Calculated properties

## O4 Si1 Ti1 (Pnc2)
DFT-PBEsol results
calculated direct gap E_g,dir: 2.777 eV